When Hf2V3Co in R-3m, no. 166 is calculated with DFT (PBEsol), the minimum optical phonon frequency ω_min at the Γ point (imaginary modes negative) is 109.1 1/cm.
We ran r2SCAN meta-GGA on CsLiTe in Pnma, no. 62 and found that its minimum optical phonon frequency ω_min at the Γ point (imaginary modes negative) is 27.62 1/cm, its relative permittivity εr (electronic contribution, averaged over directions) is 3.716 and its zero-frequency electronic refractive index (directional average) is 1.928.
When NaSnCl3 in Cmc2_1, no. 36 (same cell size and shape as NaSnBr3) is calculated with r2SCAN+rVV10, the minimum optical phonon frequency ω_min at the Γ point (imaginary modes negative) is -44.62 1/cm.
We ran SevenNet-0 (machine-learned potential) on ordered Ta1.5Nb0.5Re in P4/mmm, no. 123 and found that its minimum optical phonon frequency ω_min at the Γ point (imaginary modes negative) is 55.48 1/cm.